Computed values

[hybrid DFT (HSE06)] ZrRuSi (Cc), neutral Zr vacancy (9-fold site), 36-atom cell: electronic DOS in a window of about ±0.4 eV centered on the Fermi energy = 0.286 states/eV per atom
[HSE12s] Zr3AlC2 MAX phase (P63/mmc), B substituting for C, 1 in 16: electronic DOS in a window of about ±0.4 eV centered on the Fermi energy = 0.233 states/eV per atom
[DFT (r2SCAN)] Y2PTe (R-3m), (11-20) surface, 4.1 Å film: WF = 2.96 eV
[DFT (r2SCAN)] Ti3SiC (Pnma), (001) surface, 17.6 Å film: mean nearest-neighbour (NN) spacing = 2.190 Å, extent of the slab's atomic coordinates along the surface normal = 16.59 Å, shortest interatomic distance d_min = 2.025 Å
[PBEsol+DMFT] Ti3CN2 (P4/nmm, No. 129): largest persistent d-electron local moment in the paramagnet = 0.094 Bohr magnetons, largest instantaneous d-shell moment m_inst = 1.471 Bohr magnetons, quasiparticle mass renormalisation = 1.159
[rVV10] NiI3 (R-3, No. 148), sheet, 1 layer: spin polarization near the Fermi level = 90.32 %, largest local spin magnetic moment μ_spin = 0.728 Bohr magnetons
[DFT (PBEsol)] Al5NiPt2Ru2(110) slab (P4/mmm, No. 123), 6.4 Å film: surface formation energy = 1.84 J m-2
[hybrid DFT (HSE06)] Al5NP3As(010) slab (Imm2, No. 44), 3.8 Å film: IP = 5.93 eV
[DFT (LDA)] Sn3Pb3O8 (Pm): calculated E_gap = 0.17 eV
[r2SCAN+D3(BJ)] SnV5 (Cmmm, No. 65): enthalpy of formation = -0.07 eV per atom
[DFT (PBEsol)] MnCrIn2O6 (P1, No. 1), point defect v_O^{0} (site 1 of 6), 30-atom cell: net spin magnetic moment per cell = 21 Bohr magnetons, largest local spin magnetic moment μ_spin = 3.445 Bohr magnetons
[hybrid DFT (HSE06)] InGa3Al3As7 (R3m), neutral In-on-Ga antisite (site 1 of 3), 42-atom cell: calculated largest spacing between adjacent energy levels near the Fermi level = 1.175 eV, calculated electronic gap between occupied and empty levels = 1.175 eV
[DFT (PBEsol)] Sc3MnN (R-3c): V/N = 16.4 Å³ per atom
[hybrid DFT (HSE06)] MnTe2 (Cmcm, No. 63), point defect Te_i^{0}, 24-atom cell: electronic DOS in a window of about ±0.4 eV centered on the Fermi energy = 0.303 states/eV per atom, spin polarization near the Fermi level = 10.23 %, net spin magnetic moment per cell = 0.568 Bohr magnetons, largest local spin magnetic moment μ_spin = 4.258 Bohr magnetons
[optB88-vdW] Cd4Ca3 (Immm, No. 71): electronic DOS in a window of about ±0.4 eV centered on the Fermi energy = 0.660 states/eV per atom
[hybrid DFT (HSE06)] InGaAlP3 (P21), neutral P-on-Ga antisite, 24-atom cell, from the pure elements (remark: doubtful: it includes the strain energy of another functional's geometry): formation energy = 3.03 eV